DFT results

Crystal; Space group; System; Theory; Remark; Result
WMoCuAl₉; #149; Sn incorporated on the Al sublattice (Sn_Al) (site 4 of 4), on 1 of 27 sublattice sites; optB88-vdW; doubtful: it includes the strain energy of another functional's geometry; energy of substitution 1.4 eV
Al₅Si; #189; (101̄0) surface, 8.4-Å-thick slab; LDA; -; vacuum work function 4.3 eV